First-principles data

Task: estimate the HSE06 with spin–orbit coupling result for conduction-band electrons in triclinic SnRb4O4 [P-1, No. 2].
Answer: highest power factor normalised by the relaxation time at 300 K 2.7 ×10¹⁰ W/(m K² s), highest power factor normalised by the relaxation time at 600 K 7.4 ×10¹⁰ W/(m K² s) and highest power factor normalised by the relaxation time at 900 K 13 ×10¹⁰ W/(m K² s)